Formula, Space group, Case, Theory, Ionization potential (IP) [eV], measured
AgAl₅O₈(100) surface, "F4̄3m, cubic", -, r2SCAN+rVV10, 3.76, -
Sc2In4O9, P-3c1, (01-12) surface, r2SCAN, 6.01, -
Mg₃Al₂Ge₃(210) surface, "Pnma, orthorhombic", -, r2SCAN, 3.71, -
cubic K₂Sn₂O₃(100) surface, -, -, r2SCAN+rVV10, 1.63, -
fluorite-type SrF₂(111) surface, -, -, r2SCAN+U+rVV10, 8.13, "SrF2 (Fm-3m): ionisation energy 10.96 eV (printed as work function, Fermi energy plus half the gap)"
BPS₄(011) surface, "I222, orthorhombic", -, r2SCAN+rVV10, 6.14, -
Cs₂Zn₃SnP₄(001) surface, "Ibam, orthorhombic", -, r2SCAN, 1.65, -
AlSiS(0001) surface, "R3̄m, rhombohedral", -, r2SCAN+rVV10, 4.80, -